## cubic CoCr2O4(100)/cubic Si(100) heterojunction
r²SCAN+rVV10 with HSE06 band edges results
valence offset (film less substrate): -1.49 eV
conduction offset (film less substrate): 1.24 eV

## trigonal MgO2H2(0001)/cubic Rb2Te(111) heterojunction
r²SCAN+rVV10 with HSE06 band edges results
valence offset (film less substrate): -2.15 eV
conduction offset (film less substrate): 1.87 eV

## I-4 Ni3P(110) on C2/m AlNbO4(110)
r²SCAN+rVV10 results
remark: this method failed a lab check: work of separation
work of separation: 0.983 J/m²

## rhombohedral Sr2NBr(10-11)/monoclinic ZrS3(001) heterojunction
r²SCAN+rVV10 with HSE06 band edges results
valence offset (film less substrate): 0.599 eV
conduction offset (film less substrate): 1.51 eV

## Fm-3m Ag(110) on P-3m1 Ge2As2Te5(0001)
r²SCAN+rVV10 with HSE06 band edges results
remark: this method failed a lab check: a barrier's change between two metals on one substrate
electron barrier: -0.0616 eV
hole barrier: 0.513 eV

## rhombohedral NaYS2(10-14) covered by tetragonal MoSi2(110), fit 2
r²SCAN+rVV10 results
remark: this method failed a lab check: work of separation
work of separation: 1.10 J/m²

## P63/mmc Mg(0001) on Pm-3m LaMg(111)
r²SCAN+rVV10 results
work of separation: 1.37 J/m²
shortest distance across: 3.06 Å
contact potential: 1.36 eV

## Cmce Ga(111) on F-43m InAs(110)
r²SCAN+rVV10 results
remark: this method failed a lab check: work of separation
work of separation: 1.13 J/m²

## tetragonal Hf3Ge(100) on top of cubic C(100)
r²SCAN+rVV10 with HSE06 band edges results
remark: this method failed a lab check: a barrier's change between two metals on one substrate
electron barrier: 3.95 eV
hole barrier: 1.35 eV

## C2221 Y3TaO7(110) on I41/amd YVO4(100)
r²SCAN+rVV10 with HSE06 band edges results
valence offset (film less substrate): 0.628 eV
conduction offset (film less substrate): 1.24 eV

## ZnO/MgZnO (Mg content 37.5%) interface (substrate: Cd0.125Zn0.875O(0001))
HSE06 + spin-orbit coupling results
electron barrier from the first layer into the second: 0.502 eV
calculated first layer's gap: 2.48 eV
calculated second layer's gap: 3.33 eV

## LaScO3/Y0.5Bi0.5Al0.25Sc0.75O3 on GdScO3(001)
a dielectric-dependent hybrid + spin-orbit coupling results
remark: this method failed a lab check: barrier for electrons
electron barrier from the first layer into the second: -1.17 eV

## I4/mmm Gd2BiO2(103) on I4/mcm CuAl2(101)
r²SCAN+rVV10 results
work of separation: 1.42 J/m²
shortest distance across: 1.78 Å
contact potential: -0.782 eV

## Rh3Si4 (space group Pnma, #62)
DFT (r2SCAN) results
bulk modulus: 196 GPa

## rhombohedral CaCN2(01-12) covered by hexagonal MoN(10-10)
r²SCAN+rVV10 results
remark: this method failed a lab check: work of separation
work of separation: 1.49 J/m²

## C2/m TaAs2(20-1) on Pm-3n V3Si(100)
r²SCAN+rVV10 results
work of separation: 3.11 J/m²
shortest distance across: 2.31 Å
contact potential: 1.72 eV

## tetragonal Ba2Nb5O9(001) covered by tetragonal Ta4N5(001)
r²SCAN+rVV10 results
work of separation: 2.70 J/m²
shortest distance across: 2.12 Å
contact potential: -0.301 eV

## Y3Rh2Cd3 (space group P-62m)
DFT (r2SCAN) results
volume: 22 Å³/atom

## Sr0.5Pb0.5Zr0.25Ti0.75O3/KNbO3 interface (substrate: SrTiO3(001))
a dielectric-dependent hybrid + spin-orbit coupling results
remark: this method failed a lab check: barrier for electrons
electron barrier from the first layer into the second: -0.579 eV

## Zn(0001) on HfSiO4(101) (zircon structure)
r²SCAN+rVV10 results
spacing: 2.41 Å

## R-3m AgScO2(0001) on Pnnm RuAs2(001), fit 2
r²SCAN+rVV10 results
work of separation: 1.90 J/m²
shortest distance across: 2.48 Å
interface dipole: -1.35 eV

## 1L-Bi2Te3/Pt(111)
r²SCAN+rVV10 results
unrelaxed work of separation: 1.62 J/m²
spacing: 2.26 Å
work function of the contact: 5.72 eV
change of vacuum level on adding the sheet: -1.05 eV

## HgI2/PtSTe heterobilayer
r²SCAN+rVV10 with HSE06 band edges results
electron barrier from the lower sheet into the upper: -0.0596 eV

## cubic Ge(110)/rhombohedral NaInS2(10-14) heterojunction, fit 2
r²SCAN+rVV10 with HSE06 band edges results
valence offset (film less substrate): 2.65 eV
conduction offset (film less substrate): 0.519 eV